Simulation summary

Ag4LaCaSi4 in P4/mmm was studied in DFT (r2SCAN), where its interband imaginary permittivity ε″ at 3 eV equals 12 and its interband imaginary permittivity ε″ at 5 eV equals 8.4.

Within DFT (r2SCAN), recoil-free γ-ray resonance absorption by ruthenium-99 in AlRu2YC in Cmcm is found to have an isomer shift at Ru nuclei with respect to a metallic Ru absorber of -0.06 mm/s, a Mössbauer quadrupole coupling of ruthenium of -0.37 mm/s, an electric field gradient (EFG) V_zz at ruthenium nuclei of -4.75 ×10²¹ V/m² and an EFG asymmetry parameter η at the Ru site of 0.66.

Within DFT (r2SCAN), Ga3CaGe in Cm is found to have a magnitude of the Ge quadrupole coupling constant of 33.9 MHz and a maximum germanium nuclear quadrupole resonance (NQR) frequency of 5.56 MHz.

Within hybrid DFT (HSE06), C6H12Cl2GeSe2 in Cmc21 is found to have a calculated band-gap energy of 3.29 eV.

AgTeO4 in Pca21 was studied in DFT (r2SCAN), where its ratio of bulk to shear moduli (K/G) equals 1.91, its longitudinal wave speed c_L equals 5.10 km s⁻¹, its transverse sound velocity equals 2.84 km s⁻¹, its Debye sound velocity v_D equals 3.16 km s⁻¹, its Debye temperature equals 408 K and its minimum lattice contribution to the thermal conductivity equals 1.1 W m⁻¹ K⁻¹.

Zr6PdAs2 in P-62m was studied in DFT (r2SCAN), where its heat of formation equals -0.83 eV per atom.

Within DFT (r2SCAN), RuNb3Ta2 in Cmmm is found to have a density of states at the Fermi energy of 0.64 per eV per atom.

Within DFT (r2SCAN), SnInCo3S2 in R-3m is found to have a 3d-projected local density of states at the Fermi level per eV per cobalt atom of 0.27, a 5s-projected local density of states at the Fermi level per eV per indium atom of 0.006, a 5p-projected local density of states at the Fermi level per eV per indium atom of 0.032, a 5s-projected local density of states at the Fermi level per eV per tin atom of 0.016, a 5p-projected local density of states at the Fermi level per eV per tin atom of 0.018 and a 3p-projected local density of states at the Fermi level per eV per sulfur atom of 0.030.

C22H24O16Pr2 in P-1 was studied in r2SCAN+rVV10, where its ratio of bulk to shear moduli (K/G) equals 2.67, its longitudinal wave speed c_L equals 3.89 km s⁻¹, its transverse sound velocity equals 1.94 km s⁻¹, its Debye sound velocity v_D equals 2.18 km s⁻¹, its Debye temperature equals 300 K and its minimum lattice contribution to the thermal conductivity equals 0.92 W m⁻¹ K⁻¹.

AlMnYO5 in Pbam was studied in r2SCAN+U, where its hole mass along the b-axis equals 2.5 m_e, its m_h* along a equals 4.0 m_e and its hole mass parallel to the c-axis equals 16 m_e.

Within DFT (r2SCAN), Ag3Ti in P4/nmm (remark: metallic, and in good metals electrons carry most of the heat) is found to have a ratio of bulk to shear moduli (K/G) of 3.01, a longitudinal wave speed c_L of 4.18 km s⁻¹, a transverse sound velocity of 2.00 km s⁻¹, a Debye sound velocity v_D of 2.25 km s⁻¹, a Debye temperature of 260 K and a minimum lattice contribution to the thermal conductivity of 0.68 W m⁻¹ K⁻¹.

C6H6ClN5 in P21 was studied in r2SCAN+rVV10, where its elastic modulus c46 equals -1.1 GPa.